Computed values

Al1 Po2 Tl1 [I4/mcm] by rSCAN → electron effective mass 0.32 mₑ
Al1 Cl6 Y1 [C2], biaxially strained by -2% in the (001) plane by r2SCAN+D3(BJ) → electron effective mass 1.08 mₑ
Al1 Hf1 In1 Mg1 O6 [R3] by HSE06 → electron effective mass 0.40 mₑ
PF3 [P63] by rev-vdW-DF2 → electron effective mass 2.14 mₑ
Ba1 Ga2 Hf1 O6 [R-3] by r2SCAN → electron effective mass 0.43 mₑ
Mg2CdZnO4 [P3m1], +1.2% biaxial strain in the (0001) plane by r2SCAN → electron effective mass 0.30 mₑ
C9H10N2 [P21] by r2SCAN+D3(BJ) → electron effective mass 1.36 mₑ
C4H3BrN2 [P2_1/c], pressure: 2 GPa by r2SCAN+D3(BJ) → electron effective mass 3.22 mₑ
C6H8N2Se2 [P2_1/c] by HISS (remark: doubtful: the k-mesh, or the interpolation on it, may be too coarse) → electron effective mass 0.46 mₑ
indium selenide bromide (InSeBr) [P3m1] by TASK → electron effective mass 0.68 mₑ
As1 H1 Mg1 Zn1 [R-3m] by PBEsol → electron effective mass 0.23 mₑ
Ni1 Pt2 Si3 Ti3 [Imm2] by PBEsol (remark: doubtful) → electron effective mass 1.48 mₑ